BiW2S4Cl3 (P312, trigonal) was studied in r2SCAN, where its magnetic moment equals 0.0 μB per atom.

Within HSE06, CaAgAsO4 (Cmcm) is found to have a magnetic moment of 0.0 μB per atom.